Compound & Case & Theory & Remark & Activation barrier (from the adsorbed state) [eV] & Transition-state energy (relative to the separated reactants) [eV] & Reverse barrier [eV] \\
\hline
Ge(100)-(2×1):H with one H per dimer atom & etch step (*Ge)2(*GeH)GeCl + HCl(g) → (*Ge)2GeCl2 + *GeH2 (HCl breaking the Ge-Ge dimer bond), cell area 1.28 nm² & r²SCAN+rVV10 & this method missed its lab check on barriers & 1.50 & 1.22 & 1.33 \\
Si(110) surface with each topmost Si atom bonded to one H atom & etch step (*Si)(*SiH)2Si(NH2) + HCl(g) → (*Si)(*SiH)SiCl(NH2) + *SiH2 (HCl breaking the Si-Si chain bond), cell area 1.25 nm² & HSE06-D3(BJ)//r²SCAN+rVV10 with a CCSD(T) cluster correction & r2SCAN+rVV10 missed its lab check on barriers & 1.81 & 1.50 & 0.56 \\